r2SCAN with HSE06 band edges predicts that Pb on Bi's site in Bi2GeO5 (Cmc21) (remark: further charges may be stable) has a (+1/-1) CTL above the VBM of 1.17 eV and a (+1/-1) CTL below the CBM of 2.60 eV.